With DFT-PBEsol, we obtain for rhombohedral In2Ga3P4Sb [R3m, rhombohedral] a c44 of 33.01 GPa, a Poisson's ratio (Voigt–Reuss–Hill average) of 0.275, a theoretical Vickers hardness (H_v, empirical model) of 5.391 GPa, a longitudinal acoustic velocity (polycrystalline average) of 4.915 km s⁻¹, a polycrystalline transverse sound velocity of 2.738 km s⁻¹ and a θ_D from elastic constants of 315.3 K.